DFT results

LAK ΔSCF on r2SCAN geometries predicts that the nearest metal to an H on metal at an O vacancy holding two H (charge +2) in In-Ga-Zn oxide (amorphous, 1:1:2 metal atomic ratio) (remark: not checked against measurements; a learned potential made the glass; some sites include a lasting rearrangement of the glass) has a site-to-site variation (1σ) in the Zn 2p core-level shift across the 4 sites where the atom in question is Zn of 0.27 eV.

r2SCAN ΔSCF gives the nearest metal to an H on metal at an O vacancy holding one H (charge -1; with two electrons trapped on metals) in amorphous In-Zn oxide (In:Zn = 1:5) (remark: not checked against measurements; a learned potential made the glass; most sites may ionize in a larger cell; most sites are probably less stable than at charge +1) a site-to-site variation (1σ) in the Zn 2p core-level shift across the 4 sites where the atom in question is Zn of 0.33 eV.

r2SCAN ΔSCF predicts that a metal with a share of the trapped electrons at an O vacancy holding one H (charge -1; with two electrons trapped on metals) in a-InGaZnO4 at a low density of 4.75 g/cm³ (remark: not checked against measurements; a learned potential made the glass; some sites may ionize in a larger cell; most sites are probably less stable than at charge +1) has a site-to-site variation (1σ) in the Zn 2p core-level shift across the 4 sites where the atom in question is Zn of 0.53 eV.

LAK ΔSCF on r2SCAN geometries predicts that the nearest metal to an H on metal at interstitial H (charge -1) in amorphous In-Zn mixed oxide with a molar In-to-Zn ratio of 1:1 (remark: not checked against measurements; a learned potential made the glass; some sites may ionize in a larger cell; some sites include a lasting rearrangement of the glass; most sites probably have a lower form) has a site-to-site variation (1σ) in the Zn 2p core-level shift across the 10 sites where the atom in question is Zn of 0.29 eV.